Computed values

r2SCAN+rVV10 gives the band of the bend of OH bonded to Si (the higher in wavenumber of 2 such; one mode per cell) at the reacting site after the step O-H* + Hf(MeCp)2Me(OMe) → O-Hf(MeCp)Me(OMe)* + MeCpH on low-cristobalite SiO$_2$(101) (single-silanol coverage: 4.9 nm⁻²) (1.6 nm² surface cell) (remark: the product may have lower forms) a contribution of the assigned motion to the band of 75 %.
r2SCAN+rVV10 gives the band of the rock of CH3 bonded to N (mixed with the antisymmetric N-C stretch of CH3 bonded to N; the 3rd highest in wavenumber of 3 such; 2 modes per cell) at the reacting site before the step NMe2* + H* → HNMe2 (earlier: HNMe2 dissociates at a bond to H) on pristine Ru(0001) (1.0 nm² surface cell) a contribution of the assigned motion to the band of 69 %.